{"formula": "Sb(SeO₃)₂", "sg": "R3, rhombohedral", "xc": "r2SCAN+rVV10", "light transmittance τ_v of a 10 nm layer [%]": 89, "energy width ΔE of the hyperbolic window [eV]": 0.56, "average interband dielectric loss factor ε″ over the 800–2500 nm band": 0.00}